Calculated properties

We ran PBE0-D3(BJ)//ωB97X-D3(BJ) on the gas-phase dissociative ionization e⁻ + Si(NMe2)(OH) → Si(NMe2)⁺ + OH + 2 e⁻ (remark: not checked against measurements) and found that its thermochemical onset at 0 K is 11.48 eV.
We ran ωB97M-V//ωB97X-D3(BJ) on the gas-phase dissociative electron attachment e⁻ + Ta(NtBu)(NEt2) → Ta(NEt2) + NtBu⁻ (remark: not checked against measurements) and found that its thermochemical onset at 0 K is 5.55 eV.
When H migration by the interstitial mechanism in AuAl2 (Fm-3m) is calculated with RPBE on rescaled r2SCAN geometries (remark: not checked against measurements), the migration barrier for 3D diffusion without ZPE correction is 0.09 eV and the migration energy E<sub>m</sub> for three-dimensional diffusion including r2SCAN ZPE is 0.04 eV.
We ran HSE06 on r2SCAN geometries on InP:Si (F-43m, N_Si = 7.3×10²⁰ cm⁻³, 3.7% of P sites) (periodic dopant array, charge state q = 0, cell fixed to the undoped r2SCAN+rVV10 lattice, no SOC) (remark: not checked against measurements) and found that its doping-induced valence band edge shift (aligned at the host cores) is 0.239 eV, its band-unfolding weight of the VBM state is 79 %, its Si share of the VB edge is 9.3 %, its doping-induced conduction band edge shift (aligned at the host cores) is 0.086 eV, its unfolded spectral weight of the conduction band minimum is 97 % and its Si contribution to the conduction band minimum is 0.8 %.
When gaseous Ge(OH)(dmap)⁻ (doublet, rearranged, anion of: (1-dimethylamino-2-propoxo)(hydroxo)germanium) is calculated with ωB97X-D3(BJ) (remark: the ion is at best metastable), the d<sub>min</sub>(Ge–O) is 1.871 Å and the distance between Ge and N is 4.386 Å.
When a Si atom (bonded to 3 Cl and Si, and to O of the surface) of intact adsorbed Si2Cl6 on (0001)-oriented α-Al<sub>2</sub>O<sub>3</sub> with its surface hydroxylated to 15.3 bridging OH per nm² (coverage = 0.73/nm2) is calculated with r2SCAN ΔSCF on r2SCAN+rVV10 geometries (remark: its lab check passed, but had no case like this; partly dissociated, with a bond stretched by over 18%; a bond of the surface opens), the Si 2p3/2 binding energy (referenced to the vacuum level of the adsorbate-free surface, calibrated to one measured line) is 106.23 eV.
When the reaction SiH2Cl2(g) → SiH2Cl* + Cl* (dissociative adsorption) at the two atoms of one dimer (bare Si and bare Si) on pseudomorphic Si<sub>0.5</sub>Ge<sub>0.5</sub>(001)-2×1 on the Si lattice (−2.0% strain), with co-adsorbed H on sites surrounding the reaction site (in-plane supercell area 2.36 nm²) is calculated with r2SCAN+rVV10 (remark: not checked against measurements; one random arrangement of the alloy), the binding energy before reaction (negative if bound) is -0.39 eV and the ΔE<sub>rxn</sub> from the separated reactants to the product is -2.38 eV.
When the first intermediate in the aqueous cleavage of the Si-O bond of Si(OH)3-OAl(OH)3⁻ (a cluster model of a silicate of Al) by H3PO4 (3 further explicit waters, etchant at 1 mol/L, associative path; at this point: adduct) is calculated with B3LYP-D4/C-PCM, the Si-O bond distance (bond to the leaving group) is 1.634 Å.
We ran PBEsol on r2SCAN+rVV10 geometries on a shorted capacitor of wurtzite Al0.67Sc0.33N (0001) on Ti-ended TiN(111) and under Ru(0001) (8 cation planes thick, ordered alloy with zigzag chains of the rarer cation, rock-salt TiN and hcp Ru strained to fit the film, abrupt single-domain model, polarized toward the top interface) (remark: the same calculation in HSE06 missed its lab check; the bottom electrode is strained by up to 5.6%) and found that its electron Schottky barrier height with polarization pointing away from the interface is 0.52 eV, its electron barrier Φ<sub>e</sub> at the interface with positive bound polarization charge is 1.37 eV, its φ<sub>Bp</sub> at the interface where P points from the electrode into the film is 2.36 eV and its E<sub>F</sub> − E<sub>V</sub> at the interface that the polarisation points towards is 1.51 eV.
When a technetium dopant on a hafnium site in monoclinic HfO2 (P21/c, No. 14) (total spin moment of 2 μB in the +1 charge state and 3 μB in the 0 charge state) is calculated with HSE06 hybrid DFT (remark: the host also self-traps holes; such barriers missed their lab check, and real ones can be far lower), the activation barrier for capture of a hole at charge 0, Marcus model is 0.04 eV.
We ran r2SCAN meta-GGA on the H–Mg complex (H<sub>i</sub>–Mg<sub>Zn</sub>) in indium gallium zinc oxide (P2/m, monoclinic) (Ga and Zn ordered in rows, charge +1, C1 symmetry, local vibrational mode: the highest of 3, mainly a stretch of O-H) and found that its deuterium isotopic shift Δν in the harmonic approximation (D substituted for the defect H) is -998.6 cm^-1, its harmonic frequency ratio r = ω(H)/ω(D) for deuterium substitution of the defect's hydrogen is 1.377 and its harmonic wavenumber shift Δν for ¹⁸O-for-¹⁶O substitution at one oxygen atom 0.97 Å from the defect's hydrogen is -10.7 cm^-1.
When one extra Ru atom in 7% F fluorosilicate glass (SiOF) (charge 0 e, most stable site in each amorphous cell, cell-averaged) is calculated with r2SCAN+rVV10 on r2SCAN geometries (remark: not checked against measurements; the glass is a bond-switching model), the formation energy with μ_Ru = E(bulk Ru) is 5.18 eV and the insertion energy relative to an isolated Ru atom is -1.49 eV.
When a Hf atom (bonded to 6 O at 1.96 to 2.17 Å; 5.2 Å into the amorphous HfO2 from the interface) in a stack of 1L WS<sub>2</sub> covered by amorphous HfO<sub>2</sub> is calculated with HSE06 on HSE06+D3(BJ) geometries (remark: one small model of the interface), the ground-state IAO charge of Hf is 1.50 e.
When B on Sc's site next to a vacancy of Sc in cubic Sc2O3 (Ia-3) (in the lowest form on its migration path) is calculated with DFT (PBEsol) (remark: a rival form or path lies close; not checked against measurements), the V<sub>rel</sub> (q = -3, E<sub>F</sub> = VBM) is 7.1 Å^3 and the trace of the relaxation volume tensor for q = -3, E<sub>F</sub> at the CBM is 4.2 Å^3.
We ran PBEsol on HSE06 geometries on the Zn–Al complex (Zn<sub>Si</sub>–Al<sub>Si</sub>) in c-elemental silicon (charge 0, spin 1/2, about Cs symmetry, nucleus: Si with 4 Si at 2.36 to 2.37 Å, 3.82 Å from the atom with the most spin, mean of 2 alike) (remark: the cell is far too small for this state) and found that its atomic spin population (Voronoi partitioning) is 0.014 electrons.
When atomic N adsorbed on amorphous SiO2 with 4.1 F per nm² (adsorbate loading of 0.69 per nm²) is calculated with HSE06-D3//r2SCAN+rVV10 (remark: not checked against measurements; distant slab atoms move, so it may depend on the cell's size; one small patch, and a learned potential made the glass; the surface is metastable, as it has a lower form; a bond of the surface opens), the binding energy to the surface (negative if bound) is -0.86 eV and the adsorption energy relative to ½ N<sub>2</sub> is 4.05 eV.
When SiH<sub>2</sub>Cl<sub>2</sub> on Mo(110) is calculated with detailed balance with unit sticking on optB88-vdW//rev-vdW-DF2 (remark: the same calculation in rev-vdW-DF2 missed its lab check on binding energies; some starts fell apart, so it may be short-lived), the log10 k<sub>des</sub> (s⁻¹) at 200 °C is -9.1, the log10 k<sub>des</sub> (s⁻¹) at 300 °C is -4.7 and the log10 k<sub>des</sub> (s⁻¹) at 400 °C is -1.5.
We ran r2SCAN meta-GGA on a Ga atom (bonded to 4 O at 1.83 to 1.90 Å) in a-Ga-Zn-O (cation ratio Ga:Zn = 1:5) (quenched sample no. 1, free of defects) (remark: such values missed their lab check; a learned potential made the glass) and found that its ⁷¹Ga quadrupolar coupling constant C_Q is 22.2 MHz and its quadrupolar asymmetry parameter η<sub>Q</sub> is 0.21.
We ran r2SCAN+rVV10//PBE0-D3(BJ) on the gas-phase reaction Co(EtCp)2 → Co + [CH3][CH2][C]1[CH][CH][CH][CH]1[CH]1[CH][CH][CH][C]1[CH2][CH3] (remark: the same calculation in ωB97M-V missed its lab check on main-group barriers; the saddle lies below the separated products; a ground state's spin is unsure; a bond opens before this saddle, over an unknown barrier; the products need a change of spin) and found that its ΔH‡_298 (single step) is 267.5 kJ/mol.
We ran DFT (PBEsol) on layered hexagonal (held flat) Al0.75Sc0.25N with O on 12.5% of the anion sites and compensating vacancies on 4.17% of the cation sites (stress-free, one quasi-random Al34Sc12N42O6 cell) (remark: not checked against measurements) and found that its energy difference from the wurtzite phase, E − E<sub>wurtzite</sub> is 78.7 meV per formula unit.
When an isolated pair of neutral Ne and Al atoms (lowest electronic state found, the interaction energy over the bare nuclei's repulsion) is calculated with scalar-relativistic r2SCAN (remark: not checked against measurements), the interatomic screening function at 0.4 Å separation is 0.135, the interatomic screening function at 0.45 Å separation is 0.112, the interatomic screening function at 0.5 Å separation is 0.0947, the interatomic screening function at 0.6 Å separation is 0.0724, the interatomic screening function at 0.7 Å separation is 0.0557 and the interatomic screening function at 0.8 Å separation is 0.0377.
We ran transition-state theory on r2SCAN+rVV10 on the reaction Ru(tmm)(CO)3 → Ru(CO)3* + tmm* (Ru(tmm)(CO)3 = tricarbonyl(trimethylenemethane)ruthenium) on bare C54-TiSi2(001) (1.57 nm² cell, gas at 10 Pa) (remark: this method missed its lab check on sticking probabilities; from a constrained structure, not a true saddle; the slab has a lower form; with estimated vibrations) and found that its log10 of the net rate per site in s⁻¹ at 150 °C, for this reaction in the absence of competing ones is 4.2, its log10 of the net rate per site in s⁻¹ at 250 °C, for this reaction in the absence of competing ones is 4.2, its log10 of the net rate per site in s⁻¹ at 350 °C, for this reaction in the absence of competing ones is 4.1 and its log10 of the net rate per site in s⁻¹ at 450 °C, for this reaction in the absence of competing ones is 4.1.
We ran r2SCAN meta-GGA on GaAs (F-43m) with Cd on 3.12% of the Ga sites (6.9×10²⁰ cm⁻³) (periodic array of neutral dopants, at the undoped r2SCAN lattice, no spin-orbit coupling) (remark: not checked against measurements) and found that its doping-induced valence band edge shift (aligned at the host cores) is 0.107 eV, its band-unfolding weight of the VBM state is 94 %, its Cd share of the VB edge is 2.9 %, its doping-induced conduction band edge shift (aligned at the host cores) is 0.056 eV, its unfolded spectral weight of the conduction band minimum is 94 % and its Cd contribution to the conduction band minimum is 0.3 %.
We ran harmonic transition-state theory on rev-vdW-DF2 on the reaction cyclo[CCCHCHCH]* → CHCHCCCH* on Co/Si-terminated CoSi(100) precovered with 16.2 Si per nm² (slab cell with a surface area of 1.17 nm²) (remark: this method missed its lab check on clean surfaces' barriers; the surface itself rearranges; the layer rearranges into a lower form than its reference; the barrier may be far too high, as the path may not begin at the reactant's lowest pose; the layer is metastable) and found that its decadic logarithm of the forward rate coefficient in s⁻¹ at 200 °C is -17.0, its decadic logarithm of the forward rate coefficient in s⁻¹ at 300 °C is -11.8 and its decadic logarithm of the forward rate coefficient in s⁻¹ at 400 °C is -8.2.
We ran LC-ωPBE-D3(BJ)/SMD//B3LYP-D4 on the aqueous Si-Si bond oxidation reaction Si(SiH<sub>3</sub>)<sub>3</sub>-SiH<sub>3</sub> + H<sub>2</sub>O<sub>2</sub> (cluster model of silicon) (3 more waters included explicitly, 1 mol dm⁻³ etchant, oxidation proceeds stepwise) (remark: this method missed its lab check; the change with temperature is unreliable) and found that its per-bond log10 TST rate (rate in s⁻¹) for 1 M etchant at T = 80 °C is -10.7.
When Mg-Hf co-doped wurtzite GaN with 8.33% Mg and 8.33% Hf on the cation sites (zero external stress, random alloy modelled by one Ga<sub>40</sub>Mg<sub>4</sub>Hf<sub>4</sub>N<sub>48</sub> SQS) is calculated with DFT-LDA (remark: the same calculation in r2SCAN+rVV10 missed its lab check), the high-frequency dielectric constant perpendicular to the c axis is 5.84 and the high-frequency dielectric constant parallel to the c axis is 6.05.
We ran ωB97M-V//ωB97X-D3(BJ) on O⁻ formation from gaseous WOS<sub>2</sub> by electron-induced ion-pair dissociation, leaving WS<sub>2</sub>⁺ (remark: not checked against measurements) and found that its thermochemical onset at 0 K is 13.00 eV.
We ran DFT (PBEsol) on polar orthorhombic (Pca21) ZrO2 ((101) film at -1% biaxial strain) (remark: not checked against measurements) and found that its unit-cell dimension a is 5.256 Å, its cell length b is 5.000 Å and its cell length c is 5.067 Å.
We ran RPBE on Co at the Al position (Co<sub>Al</sub>) in rhodium aluminide (Pm-3m, cubic) and found that its Co defect site moment along the supercell's total magnetic moment is 1.85 μB.
We ran HISS on Cu at the Ga position (Cu<sub>Ga</sub>) in α-gallium mononitride (total magnetization (μB): 3 for q = +1, 2 for q = 0) and found that its generalized coordinate change ΔQ, charge states +1/0 is 2.47 amu^½ Å and its ΔR<sub>max</sub> between charge states +1 and 0 is 0.25 Å.
When the gas-phase dissociative ionization e⁻ + RuMeF → RuMe + F⁺ + 2 e⁻ is calculated with CCSD(T)//ωB97X-D3(BJ) (remark: not checked against measurements), the thermochemical onset at 0 K is 22.01 eV.
When Sn at the Hf position (Sn<sub>Hf</sub>) in hafnon (hafnium(IV) silicate) (lowest-energy structure taken separately for each charge) is calculated with HSE06 hybrid DFT (remark: not checked against measurements), the V<sub>rel</sub> (q = -2, E<sub>F</sub> = VBM) is 18.9 Å^3, the trace of the relaxation volume tensor for q = -2, E<sub>F</sub> at the CBM is 11.0 Å^3, the linear strain dependence of the formation energy under in-plane biaxial tension on (001), defect charge -2, Fermi level pinned at the valence band edge is -349 meV/% and the rate of change of formation energy with axial tensile strain, stress applied along [100] only, charge -2, electron chemical potential at the valence band maximum is -166 meV/%.